Calculated properties

full-Heusler MnCo2Al, point defect Be_Co, 1-in-16 replacement | r2SCAN | length of lattice vector a: 5.676 Å | mean dopant-site bond length (CN = 8): 2.494 Å | lattice volume change on a per-atom basis: 0.803 %